DFT results

crystal, case, method, remark, result
amorphous InGaZnO_x (In/Ga/Zn molar ratio 1/1/4), "Ga atom (bonded to 4 O; 3.94 Å from the defect) at an O vacancy (charge +2; the missing O was bonded to 1 In, 1 Ga and 1 Zn; nearest metals In at 2.2 Å, Zn at 2.3 Å, Ga at 2.8 Å, Zn at 3.1 Å and Zn at 3.4 Å)", LAK on r²SCAN geometries, such values missed their lab check; a learned potential made the glass, ⁷¹Ga C_Q -18.1 MHz
"a-InGaZnO4 (low density, 5.24 g/cc)", "Ga atom (bonded to 4 O; 3.78 Å from the defect) at interstitial H (charge +1; as a hydroxyl; nearest metals Zn at 2.4 Å, Zn at 2.4 Å, In at 2.7 Å, In at 2.7 Å and In at 2.7 Å)", HSE06 on r²SCAN geometries, such values missed their lab check; a learned potential made the glass, ⁷¹Ga C_Q 13.8 MHz
amorphous InGaZnO_x (In/Ga/Zn molar ratio 3/1/1), "Ga atom (bonded to 4 O; 3.31 Å from the defect) at an O vacancy holding one H (charge +1; as H on metal; the missing O was bonded to 1 In and 3 Zn; nearest metals In at 2.0 Å, Zn at 2.1 Å, Zn at 2.2 Å, Zn at 2.7 Å and Zn at 3.2 Å)", DFT-r2SCAN, such values missed their lab check; a learned potential made the glass, ⁷¹Ga C_Q -23.6 MHz; electric-field-gradient (EFG) asymmetry η 0.89
amorphous Ga-Zn oxide (Ga:Zn = 1:5), "Ga atom (bonded to 4 O; 3.13 Å from the defect) at interstitial H (charge -1; as H on metal; nearest metals Ga at 1.6 Å, Zn at 2.0 Å, Zn at 2.8 Å, Zn at 2.9 Å and Zn at 3.1 Å)", DFT-r2SCAN, such values missed their lab check; a learned potential made the glass; usually not the lowest form at this charge; includes a lasting rearrangement of the glass, ⁷¹Ga C_Q -19.2 MHz; electric-field-gradient (EFG) asymmetry η 0.32
non-crystalline Ga2O3, "Ga atom (bonded to 5 O; to 4 O without the defect; 3.18 Å from the defect) at an O vacancy holding one H (charge -1; as H on metal; the missing O was bonded to 4 Ga; nearest metals Ga at 1.9 Å, Ga at 2.1 Å, Ga at 2.2 Å, Ga at 2.3 Å and Ga at 3.2 Å)", DFT-r2SCAN, "such values missed their lab check; a learned potential made the glass; metals trap two of the electrons, and in HSE06 such forms are almost never as stable as charge +1", ⁷¹Ga C_Q -17.8 MHz; electric-field-gradient (EFG) asymmetry η 0.72
amorphous In-Ga-Zn oxide (In:Ga:Zn = 1:3:6), "Ga atom (bonded to 4 O; to 5 O without the defect; 3.73 Å from the defect) at an O vacancy holding one H (charge +1; as H on metal; the missing O was bonded to 2 In, 1 Ga and 1 Zn; nearest metals In at 1.8 Å, Zn at 2.2 Å, Ga at 2.2 Å, In at 2.5 Å and Zn at 3.4 Å)", LAK on r²SCAN geometries, such values missed their lab check; a learned potential made the glass; includes a lasting rearrangement of the glass, ⁷¹Ga C_Q 26.5 MHz
amorphous In-Ga-Zn oxide (In:Ga:Zn = 1:2:1), "Ga atom (neighbours O at 1.75, 1.83, 1.84 and 2.17 Å; nearest metal Ga at 2.77 Å; 2.64 Å from the defect) at an O vacancy (charge +2; the missing O was bonded to 3 Ga; nearest metals Ga at 2.5 Å, Ga at 2.6 Å, Ga at 2.8 Å, Zn at 3.5 Å and Ga at 3.6 Å)", HSE06 on r²SCAN geometries, such values missed their lab check; a learned potential made the glass; includes a lasting rearrangement of the glass, ⁷¹Ga C_Q 47.1 MHz; electric-field-gradient (EFG) asymmetry η 0.40
"indium gallium oxide (amorphous, 1 In per 5 Ga)", "Ga atom (bonded to 5 O; 3.24 Å from the defect) at interstitial H (charge -1; as H on metal; nearest metals Ga at 1.6 Å, Ga at 2.6 Å, Ga at 3.1 Å, Ga at 3.2 Å and Ga at 3.3 Å)", DFT-r2SCAN, such values missed their lab check; a learned potential made the glass; usually not the lowest form at this charge, ⁷¹Ga C_Q 24.7 MHz; electric-field-gradient (EFG) asymmetry η 0.83
amorphous InGaZnO_x (In/Ga/Zn molar ratio 2/1/1), "Ga atom (bonded to 5 O; 3.81 Å from the defect) at interstitial H (charge +1; as a hydroxyl; nearest metals In at 2.6 Å, In at 2.7 Å, In at 2.7 Å, Zn at 2.8 Å and Ga at 3.2 Å)", DFT-r2SCAN, such values missed their lab check; a learned potential made the glass, ⁷¹Ga C_Q 6.8 MHz; electric-field-gradient (EFG) asymmetry η 0.53
amorphous InGaZnO_x (In/Ga/Zn molar ratio 1/3/2), "Ga atom (bonded to 5 O; to 6 O without the defect; 2.77 Å from the defect) at an O vacancy holding two H (charge +2; as one H on metal and a hydroxyl; the missing O was bonded to 1 In, 1 Ga and 2 Zn; nearest metals Ga at 1.7 Å, Zn at 2.1 Å, Zn at 2.3 Å, In at 2.8 Å and Ga at 3.5 Å)", LAK on r²SCAN geometries, such values missed their lab check; a learned potential made the glass, ⁷¹Ga C_Q 13.4 MHz
amorphous InGaZnO_x (In/Ga/Zn molar ratio 10/1/1), "Ga atom (bonded to 6 O at 1.92 to 2.27 Å), quenched sample no. 3, free of defects", LAK on r²SCAN geometries, such values missed their lab check; a learned potential made the glass, ⁷¹Ga C_Q 19.0 MHz
amorphous InGaZnO_x (In/Ga/Zn molar ratio 3/1/2), "Ga atom (bonded to 4 O at 1.80 to 1.91 Å), quenched sample no. 6, free of defects", HSE06 on r²SCAN geometries, such values missed their lab check; a learned potential made the glass, ⁷¹Ga C_Q 26.3 MHz